| formula | symmetry | functional | result |
|---|---|---|---|
| Sc2CBr | P63/mmc, hexagonal | DFT (r2SCAN) | volume 17 Å³ per atom |
| Si(OH)F3 | P-1, triclinic | r2SCAN+rVV10 | net moment 0.0 μB per atom |